rev-vdW-DF2 run on surface dissociation step SiH4* + * → SiH3* + H* on Si/Ti-terminated Ti5Si3(0001) (remark: the program warned about an electronic state; it probably has a faster way to split) finished: Si-H distance in the transition state (breaking bond) = 2.81 Å, magnitude of the transition state's imaginary frequency (rigid slab) = 280 cm-1, net Bader charge on the adsorbate in the transition state = -1.29 e, zero-point correction to the forward barrier = -0.05 eV
rev-vdW-DF2 run on surface step Si2H6* → SiH3SiH2* + H* on the Ni termination of δ-Ni2Si(100) (cell axes b < a < c) covered beforehand with 2.9 CH2CHCH2 per nm², slab cell with a surface area of 1.05 nm² (remark: the layer rearranges into a higher form than its reference, and a lower one may exist) finished: Si-H distance in the transition state (breaking bond) = 2.14 Å, magnitude of the transition state's imaginary frequency (rigid slab) = 394 cm-1, net Bader charge on the adsorbate in the transition state = -0.11 e, zero-point correction to the forward barrier = -0.04 eV
rev-vdW-DF2 run on SiH4* → SiH3* + H* step on Si-terminated Mo3Si(110) at a N(CH3)2 precoverage of 3.7 nm⁻², slab cell with a surface area of 1.35 nm² (remark: the layer rearranges into a higher form than its reference, and a lower one may exist; the search may have missed a lower arrangement of the layer) finished: Si-H distance in the transition state (breaking bond) = 2.35 Å, magnitude of the transition state's imaginary frequency (rigid slab) = 531 cm-1, net Bader charge on the adsorbate in the transition state = -0.55 e, zero-point correction to the forward barrier = -0.09 eV
rev-vdW-DF2 run on SiH3CH3* → SiH2CH3* + H* elementary reaction on Si-terminated PtSi ((011) facet, axes b < a < c) with an Cl precoverage of 6.3 per nm², slab cell with a surface area of 1.58 nm² (remark: the surface itself rearranges) finished: Si-H distance in the transition state (breaking bond) = 1.95 Å, magnitude of the transition state's imaginary frequency (rigid slab) = 224 cm-1, net Bader charge on the adsorbate in the transition state = 0.36 e, zero-point correction to the forward barrier = -0.01 eV
rev-vdW-DF2 run on bond scission in SiHF* yielding SiF* + H* on Si-terminated HfSi(210) (axes chosen so that b < c < a) finished: Si-H distance in the transition state (breaking bond) = 2.17 Å, magnitude of the transition state's imaginary frequency (rigid slab) = 613 cm-1, net Bader charge on the adsorbate in the transition state = -0.75 e, zero-point correction to the forward barrier = -0.08 eV
rev-vdW-DF2 run on the reaction SiH4* → SiH3* + H* on Mo(321) precovered with 5.4 Si per nm², 1.11 nm² cell finished: Si-H distance in the transition state (breaking bond) = 1.87 Å, magnitude of the transition state's imaginary frequency (rigid slab) = 159 cm-1, net Bader charge on the adsorbate in the transition state = -0.44 e, zero-point correction to the forward barrier = -0.03 eV
rev-vdW-DF2 run on reaction SiH4* + F* → SiH3* + HF* on Si-terminated MnP-type RhSi(011) (axes b < a < c) precovered with 10.1 F per nm², slab cell with a surface area of 1.58 nm² (remark: the layer has a lower arrangement that the search missed; the barrier may be too high, as the path starts above the reactants' lowest state; the surface itself rearranges; the layer rearranges into a lower form than its reference; may include a further rebuilding of the surface) finished: Si-H distance in the transition state (breaking bond) = 2.06 Å, H-F distance in the transition state (forming bond) = 1.41 Å, magnitude of the transition state's imaginary frequency (rigid slab) = 1008 cm-1, net Bader charge on the adsorbate in the transition state = -0.08 e, zero-point correction to the forward barrier = -0.09 eV
rev-vdW-DF2 run on the reaction SiH(CH3)3* → Si(CH3)3* + H* on Ir(111) precovered with 3.1 acac per nm², 1.61 nm² cell, acac: acetylacetonate (remark: the layer has a lower arrangement that the search missed; the barrier may be too high, as the path starts above the reactants' lowest state; the layer rearranges into a higher form than its reference, and a lower one may exist; the search may have missed a lower arrangement of the layer) finished: Si-H distance in the transition state (breaking bond) = 1.70 Å, magnitude of the transition state's imaginary frequency (rigid slab) = 85 cm-1, net Bader charge on the adsorbate in the transition state = 0.19 e, zero-point correction to the forward barrier = 0.03 eV
rev-vdW-DF2 run on surface reaction SiH2Cl2(ads) → SiHCl2(ads) + H(ads) on Ni/Si-terminated NiSi(111) initially covered with CH2CHCH2 at 1.7 per nm², slab cell with a surface area of 1.16 nm² (remark: the saddle is mainly another motion than the bond's breaking) finished: Si-H distance in the transition state (breaking bond) = 1.57 Å, magnitude of the transition state's imaginary frequency (rigid slab) = 42 cm-1, net Bader charge on the adsorbate in the transition state = -0.08 e, zero-point correction to the forward barrier = -0.02 eV
rev-vdW-DF2 run on Si2H6* + Br* → SiH3SiH2* + HBr* on NbSi2(10-12) (Si termination, precovered with 6.5 Br per nm²), slab cell with a surface area of 1.53 nm² (remark: the barrier may be too high, as the path starts above the reactants' lowest state; the surface itself rearranges; the layer rearranges into a higher form than its reference, and a lower one may exist) finished: Si-H distance in the transition state (breaking bond) = 1.96 Å, H-Br distance in the transition state (forming bond) = 1.71 Å, magnitude of the transition state's imaginary frequency (rigid slab) = 687 cm-1, net Bader charge on the adsorbate in the transition state = -0.27 e, zero-point correction to the forward barrier = -0.14 eV